First-principles data

We ran rev-vdW-DF2 on the reaction of adsorbed MoCl5 with adsorbed Zn to give adsorbed MoCl4 and adsorbed ZnCl on Mo(110) pre-covered with 14.3 Zn atoms per nm² (1.12 nm² cell) (remark: this method missed its lab check on clean surfaces' barriers; close to its periodic image, so may depend on the cell's size; the path may rise further; only an estimate, as no saddle converged) and found that its reaction barrier referenced to the separately adsorbed reactants is 0.17 eV.
We ran r2SCAN+rVV10//rev-vdW-DF2 on the reaction MoCl5* + SiI3* → MoCl4* + SiClI3* on Si-terminated hexagonal MoSi2(10-11) (remark: the same calculation in rev-vdW-DF2 missed its lab check; the surface itself rearranges; an adsorbate has partly split; the path may rise further; a much lower path may exist; only an estimate, as no saddle converged) and found that its reaction barrier referenced to the separately adsorbed reactants is 2.06 eV.
When the elementary step Ir(CH2CHCH2)(CO)3* + O* → Ir(CH2CHCH2)(CO)2* + CO2* on Ir(211) is calculated with rev-vdW-DF2 (remark: this method missed its lab check), the reaction barrier referenced to the separately adsorbed reactants is 0.73 eV.
When the reaction IrCl3* + Si* → IrCl2* + SiCl* on Si-terminated IrSi(011) (axes b < a < c) precovered with 7.6 Si per nm² (1.57 nm² cell) is calculated with optB88-vdW//rev-vdW-DF2 (remark: the same calculation in rev-vdW-DF2 missed its lab check on clean surfaces' barriers; an adsorbed state may be short-lived; it may split as it lands; the surface itself rearranges), the reaction barrier referenced to the separately adsorbed reactants is 0.93 eV.
We ran RPBE//rev-vdW-DF2 on the reaction Rh(acac)(CO)2* + O* → Rh(CH3C(O)CHC(CH2)O)(CO)2* + OH* on Rh(100) (acac: acetylacetonate) and found that its reaction barrier referenced to the separately adsorbed reactants is 1.03 eV.
When the reaction Al(CH3)3Cl* + NiCl* → Al(CH3)2Cl* + Ni(CH3)Cl* on Ni(111) is calculated with rev-vdW-DF2 (remark: this method missed its lab check; a bond is so stretched that an adsorbate may be little more than its pieces; the path may rise further; the path may not begin at the reactant's pose; only an estimate, as no saddle converged), the reaction barrier referenced to the separately adsorbed reactants is 0.13 eV.
We ran rev-vdW-DF2 on the reaction Cu(acac)2* + H* → Cu(acac)* + Hacac* on Al/Cu-terminated η2-CuAl(001) (axes b < c < a) (Hacac: acetylacetone (enol), acac: acetylacetonate) (remark: this method missed its lab check; the path's real top is probably higher; only an estimate, as no saddle converged) and found that its reaction barrier referenced to the separately adsorbed reactants is 1.53 eV.
We ran r2SCAN+rVV10//rev-vdW-DF2 on Si2H6* + Cl* → SiH3SiH2* + HCl* on NiSi2(111) (Si termination, precovered with 8.7 Cl per nm²) (1.15 nm² cell) (remark: the same calculation in rev-vdW-DF2 missed its lab check on clean surfaces' barriers; the surface itself rearranges; the layer rearranges into a higher form than its reference, and a lower one may exist; the barrier may be too high, as the path starts above the reactants' lowest state; a lower path, on which other bonds change too, may exist) and found that its reaction barrier referenced to the separately adsorbed reactants is 2.91 eV and its reverse barrier referenced to the products adsorbed separately is 2.31 eV.